Compound; Space group; System; Functional; Remark; Result
Al in place of one Ti atom in the top plane of the Si/Ti-terminated C54-TiSi2(131) surface; -; a < b < c setting; r2SCAN+rVV10 on rescaled rev-vdW-DF2 geometries; the same calculation in rev-vdW-DF2 missed its lab check on pure metals; "substitution energy of Al for Ti relative to bulk Al and bulk Ti 0.94 eV; energy of segregation from the corresponding site 4.6 Å deep to this site (negative if favorable) -1.90 eV"
hydroxylated anatase TiO2(001), with 4.7 terminal OH per nm²; -; etch step HBr(g) → Br (on 1 Ti) + H (on 1 O) (HBr splitting its H-Br bond, starting over Ti and O), 1.28 nm² cell; r2SCAN+rVV10; -; "atomic charge of the reacting Ti atom at the transition state from Bader analysis 2.33 e; atomic charge of the reacting O atom at the transition state from Bader analysis -1.15 e; atomic charge of the reacting Br atom at the transition state from Bader analysis -0.49 e; atomic charge of the reacting H atom at the transition state from Bader analysis 0.43 e"
the gas-phase dissociative electron attachment e⁻ + Fe(chd)(CO)2 → Fe(CO)2⁻ + chd; -; chd: 1,3-cyclohexadiene; r2SCAN-D4//ωB97X-D3(BJ); "not checked against measurements; the double hybrid and the other functionals disagree; a ground state's spin is unsure"; thermochemical reaction threshold ΔE(0 K) 1.48 eV
bare Rh(111); -; "surface Rh atom (bonded to 9 Rh, and to Cl and Si of the adsorbate; 0.1 Å above the adsorbate-free surface's top heavy atom) beside intact adsorbed SiCl2, coverage 1.01 per nm²"; PBEsol ΔSCF on r2SCAN+rVV10 geometries; "its lab check passed, but had no case like this; at best metastable, as a reacted form is lower"; "Rh 3d5/2 XPS peak position on a Fermi-referenced binding-energy scale calibrated with one measured line 306.93 eV; ΔE_B(Rh 3d5/2) relative to the substrate line -0.29 eV"
fluorinated α-Al2O3(0001), with 15.3 bridging F per nm²; -; etch step *AlF3 + *O + HF(g) + H2O(g) → *AlF3-F + *O-H + H2O(g) (HF splitting its H-F bond over AlF3 and O, with H2O as the proton's relay), 1.37 nm² cell; rev-vdW-DF2//r2SCAN+rVV10; "not checked against measurements; a surface atom is also pulled from its site"; "reaction energy ΔE_r (free reactants → free products) 0.26 eV; reaction energy ΔE_r (free reactants to adsorbed products, desorption excluded) -0.59 eV; desorption energy E_des of the volatile product 0.85 eV"
Mo(110) slab with a p(2×1) array of O adatoms in threefold-coordinated hollows (½ monolayer); -; "O atom (bonded to C, and to 2 Mo of the surface; O-C 1.19 Å, O-surface Mo 2.36 to 2.58 Å) of intact adsorbed W(CO)6, 0.89 nm⁻² coverage"; r2SCAN on r2SCAN+rVV10 geometries; at best metastable, as a reacted form is lower; "Q_Bader of O (ground state) -1.24 e; final-state partial charge on O from Bader analysis, including the charge of the core hole -0.80 e; Bader electrons gained by the adsorbate upon core-hole creation (overestimates the charge transfer) 0.70"
reaction 13 Al(CH3CH(CH2)CH3)3(g) + 3 TiCl4(g) → Ti3Al(s) + 12 Al(CH3CH(CH2)CH3)2Cl(g) + 15/2 CH3CH(CH3)CH3(g) + 15/2 CH3C(CH2)CH3(g); -; -; rev-vdW-DF2; this method missed its lab check, putting depositions too far uphill; "ZPE-uncorrected reaction energy (electronic energies only) -1.18 eV; ΔG_rxn (200 °C, each gas at 1 bar) -10.19 eV; ΔG_rxn (300 °C, each gas at 1 bar) -11.99 eV; ΔG_rxn (400 °C, each gas at 1 bar) -13.76 eV"
amorphous InGaZnO4 of low density (5.24 g/cm³); -; "O atom (neighbours Ga at 1.78 Å (which has 2 O), Zn at 1.94 Å (4 O), Zn at 1.96 Å (4 O); 2.9 Å from the defect) at an O vacancy holding one H (charge 0; as H on metal; the missing O was bonded to 2 Ga and 1 Zn; nearest metals Ga at 1.7 Å, Ga at 1.8 Å, Zn at 3.1 Å, Zn at 3.4 Å and In at 3.8 Å)"; HSE06 on r2SCAN geometries; "not checked against measurements; a learned potential made the glass; this form is never the stable one in HSE06"; "¹⁷O Fermi contact term -24.7 MHz; smallest-magnitude ¹⁷O A-tensor principal component -11.1 MHz; principal value of A(¹⁷O) with the second-largest magnitude -11.5 MHz; ¹⁷O HFC tensor principal value of greatest magnitude -51.4 MHz"
reaction TaCp(CO)4(g) + 3/2 [AlCl3]2(g) + 5 H2(g) → Al3Ta(s) + CpH(g) + 4 CO(g) + 9 HCl(g); -; -; r2SCAN+rVV10//rev-vdW-DF2; this method missed its lab check, putting depositions too far uphill; "ZPE-uncorrected reaction energy (electronic energies only) 14.28 eV; ΔG_rxn (200 °C, each gas at 1 bar) 9.50 eV; ΔG_rxn (300 °C, each gas at 1 bar) 8.54 eV; ΔG_rxn (400 °C, each gas at 1 bar) 7.60 eV"
short-circuited WSi2(110)/wurtzite AlN(0001)/WSi2(110) capacitor; -; 8 cation planes thick, tetragonal WSi2 strained to fit the film, abrupt single-domain model; PBEsol with a finer k-mesh on r2SCAN+rVV10 geometries; "the same calculation in r2SCAN+rVV10 missed its lab check; an electrode reconstructed; includes any change in the interface's bonding"; change in the interfacial barrier E_C − E_F on ferroelectric switching (P away from minus toward the electrode) -0.32 eV
(0001) surface of GaN with hydrogen coverage outside the reaction site and a single magnesium atom in the nearest like top-layer position not bonded to that site; -; reaction NH2* + H* → NH3(g) (recombinative desorption) at two neighbouring top atoms (Ga-NH2 and Ga-H), θ_H = 0.75 ML, cell area 1.05 nm²; HSE06-D3(BJ)//r2SCAN+rVV10; "not checked against measurements; the surface rearranged as it relaxed"; desorption energy of the gas-phase product 1.48 eV
Be-doped rock-salt MgO (2 Be replacing Mg in 16 formula units); -; single quasirandom cell, (111) film, biaxial strain ε_∥ = -2%, SG P1; r2SCAN+rVV10; not checked against measurements; "strain energy with respect to the stress-free structure 17.5 meV per formula unit; average in-plane stress (tensile positive) -8.0 GPa"
Cl loss from adsorbed CH3Cl to give CH3* and Cl* on β-Mo2N(001) with Mo/N termination; -; -; rev-vdW-DF2; this method missed its lab check; "E_a from the adsorbed reactant 0.46 eV; E_TS relative to the gas-phase reactant -0.30 eV"
the gas-phase ligand exchange MoH2Cp2 + SiH2I2 → MoHCp2I + SiH3I; -; -; transition-state theory with Eckart tunneling on ωB97M-V//ωB97X-D3(BJ); "not checked against measurements; part of the path wasn't followed, so the barrier may be higher"; "base-10 logarithm of the high-pressure-limit probability of reaction per collision at 100 °C -18.3; base-10 logarithm of the high-pressure-limit probability of reaction per collision at 200 °C -15.6; base-10 logarithm of the high-pressure-limit probability of reaction per collision at 300 °C -13.9; base-10 logarithm of the high-pressure-limit probability of reaction per collision at 400 °C -12.7"
zinc-blende InAs; F-43m; P on As's site, neutral, 1e20 defects/cm³; r2SCAN + T-matrix and Boltzmann transport; "this method missed its lab check; the host's gap nearly or wholly closes in this functional"; "mean rate of pure mass-difference scattering of phonons by defects at 0.5 THz 0.0089 ns⁻¹; mean rate of pure mass-difference scattering of phonons by defects at 1 THz 0.20 ns⁻¹; mean rate of pure mass-difference scattering of phonons by defects at 1.5 THz 2.5 ns⁻¹; mean rate of pure mass-difference scattering of phonons by defects at 2 THz 3.8 ns⁻¹"
clean (111) facet of Cu; -; "RuO4 adsorbed on a full inhibitor layer of pivalic acid (bound by tBuCOOH → C5H9O2* + ½ H2; 3.4 per nm²), 1.48 nm² supercell"; rev-vdW-DF2//r2SCAN+rVV10; "not checked against measurements; the inhibitors move aside, over an unknown barrier"; molecular adsorption energy, E(surface + molecule) − E(surface) − E(molecule) -2.31 eV